| crystal | symmetry | method | lattice constant a [Å] | lattice constant b [Å] | lattice constant c [Å] | density [g/cm³] | mean distance to the nearest neighbour [Å] | β of the conventional cell [°] |
|---|---|---|---|---|---|---|---|---|
| monoclinic TlAgCdS$_{2}$ | P2/c, monoclinic | PBEsol | 6.791 | 5.441 | 6.947 | 6.549 | 2.544 | 105.1 |